First-principles data

Crystal; Space group; Case; experiment; Functional; Remark; Result
K2FeGeSi2O9; P-1; -; -; r2SCAN+U; -; net magnetization 0.00 Bohr magnetons per atom
Pt3In5; R-3m, rhombohedral; -; -; r²SCAN; -; bulk modulus K 118 GPa
BaGe3SiO9; P3, trigonal; -; -; HSE06; -; "calculated Eg (direct) 5.39 eV; calculated band gap with SOC 5.39 eV; density ρ 4.82 g cm⁻³; E_hull (compound itself excluded from the hull) 9 meV/atom"
La4PbSnNF; Pmn21; -; -; r²SCAN; -; net magnetization 0.00 Bohr magnetons per atom
Y3RhSb3; P3m1, trigonal; -; -; r²SCAN; -; bulk modulus K 75 GPa
Mo3NiPt2(1 3 0) surface; Cmmm, orthorhombic; -; -; r²SCAN; -; surface energy γ 2.70 J m-2
CuNbF8; P21; (001) surface; -; HSE06, with the vacuum from r2SCAN+rVV10; -; "HSE06-calculated ionization energy (IE) 11.78 eV; hybrid-functional (HSE06) electron affinity at the most stable facet 7.91 eV"
alpha-ditungsten carbide; P-3m1, trigonal; dilute Cu impurity; -; r²SCAN; -; "copper heat of solution 1.02 eV; ΔH_sol(Cu) at saturation 1.02 eV; misfit volume of Cu -1.1 Å3; solution enthalpy difference (at saturation minus from the element) 0.00 eV"
Ca15PoS14; P-3m1, trigonal; -; -; HSE06; -; calculated energy band gap 0.94 eV
Ni2AlSe4; P-3m1; -; -; r2SCAN+rVV10; -; average volume per atom 19.3 Å^3/atom
Mn5Si3-type Zr5Si3(0001) surface; -; -; -; r²SCAN; -; surface energy γ 1.88 J m-2
Na2PdPtIn; P2/m, monoclinic; -; -; r2SCAN+rVV10; -; bulk modulus K 53 GPa
CsAlTiO4; Pna21, orthorhombic; -; -; HSE06; -; "calculated Eg (direct) 6.22 eV; calculated band gap with SOC 6.22 eV"
AgScCl4; Cmmm, orthorhombic; -; -; r²SCAN; -; average volume per atom 25.1 Å^3/atom
CsV4C4; Cmmm, orthorhombic; -; -; r²SCAN; -; "density ρ 4.70 g cm⁻³; E_hull (compound itself excluded from the hull) 277 meV/atom; atomization energy per atom 5.80 eV per atom; total density of states (TDOS) at EF 0.48 per eV per atom"
CaLaYHfCON2; P4/nmm, tetragonal; -; -; r²SCAN; -; "shear modulus of elasticity 91 GPa; Young's modulus (Y) 225 GPa"
BaCu9Al4; I4/mcm, tetragonal; -; -; r²SCAN; -; average volume per atom 14.8 Å^3/atom
La2Pt2O7(1 1 0) surface; Fd-3m, cubic; -; -; GGA-PBEsol; may be polar; surface energy γ 1.29 J m-2
CuAu2Al2; P-3m1, trigonal; -; -; LDA; -; bulk modulus K 129 GPa
AgScInO3(OH); P21/m, monoclinic; -; -; r²SCAN; -; "density ρ 5.52 g cm⁻³; E_hull (compound itself excluded from the hull) 49 meV/atom; atomization energy per atom 4.86 eV per atom"
KGe3P3; C2/m, monoclinic; -; -; r2SCAN+rVV10; -; average volume per atom 23.7 Å^3/atom
Zn2Be2Se3S; Pmn21, orthorhombic; -; -; r²SCAN; -; "highest hole effective mass in any crystal direction 1.92 m₀; VB1–VB2 splitting at the VBM 0.25 eV; smallest separation ΔE_min to the next band for near-edge hole states 0.16 eV; magnitude of the exchange splitting of the valence band edge 0.00 eV"
ZnGaPS; Pmn21, orthorhombic; -; -; derived from HSE06, and from the study of doping limits (r2SCAN, against HSE06's band edges); -; separation of the n-type and p-type Fermi-level pinning energies 1.84 eV
La2Y68Th3Mo11O144; P1, triclinic; -; -; r²SCAN; -; average volume per atom 13.7 Å^3/atom
Hg2Ta2O7; Fd-3m; -; band gap 1.8 eV (n-type electrode); HSE06; -; calculated energy band gap 2.09 eV
Bi2Zr6O15; P21, monoclinic; -; -; r²SCAN; -; average volume per atom 12.9 Å^3/atom
Cd30SnSe21S11; Cm; (111) surface; -; r2SCAN+rVV10; may be polar; surface energy γ 0.52 J m-2
LaY2B6(01-12) surface; R-3m, rhombohedral; -; -; r²SCAN; -; surface energy γ 1.41 J m-2
TiCoSi(1 0 1) surface; Pnma, orthorhombic; -; -; RPBE; -; ΔE_N (RPBE) -1.38 eV
galena (PbS); Fm-3m; -; smallest direct gap 0.41 eV (rocksalt, 300 K); HSE06; -; calculated Eg (direct) 0.81 eV
Mn2AlO6; Pbcn; (120) surface; -; r²SCAN; -; surface energy γ 1.32 J m-2
Ta6C5; C2/m, monoclinic; -; -; r²SCAN; -; average volume per atom 12.0 Å^3/atom